First-principles data

Crystal & Case & Method & Remark & Energy of the unreacted molecule adjacent to the bond vs. the isolated molecule and guest-free glass [eV] \\
\hline
GeS2 (amorphous) & reaction Ge-S + NH3 → Ge-NH2 + H-S of one molecule with one Ge-S bond, single reaction site picked for a low TS: breaking bond 2.14 Å, first shell of attacked Ge 3 S, first shell of leaving S 2 Ge, angle at leaving atom 100° & r²SCAN+rVV10 & not checked against measurements; a learned potential made the glass & -1.95 \\
borophosphosilicate glass with three B and two P to 14 Si (modelled as Si28B6P4O75) & reaction Si-O + CH3OH → Si-OCH3 + H-O of one molecule with one Si-O bond, at one 1.63 Å bond picked for a low transition state, with the attacked Si bonded to 4 O, and the leaving O to 1 P and 1 Si at an angle of 151° to the bond & PBE0-D3(BJ) on r²SCAN+rVV10 geometries & not checked against measurements; the glass is a bond-switching model & -0.55 \\
a-Si:H supercell of composition H12Si108 (hydrogen atomic fraction 10%) & reaction Si-Si + H2S → Si-SH + H-Si of one molecule with one Si-Si bond, selected typical bond: 2.41 Å, target Si coordination: 4 Si, leaving Si coordination: 4 Si, angles to the bond at the leaving atom: 90°, 107°, 118° & PBE0-D3(BJ) on r²SCAN+rVV10 geometries & not checked against measurements; a learned potential made the glass; some cells of the glass have a lower form & 0.04 \\
amorphous La2O3 & reaction La-O + H2 → La-H + H-O of one molecule with one La-O bond, at one 2.41 Å bond picked as typical, with the attacked La bonded to 7 O, and the leaving O to 3 La at angles of 104° and 122° to the bond & PBE0-D3(BJ) on r²SCAN+rVV10 geometries & not checked against measurements; a learned potential made the glass; other bonds change too; the search is unsure in glasses with a metal; includes a lasting rearrangement of the glass & 0.43 \\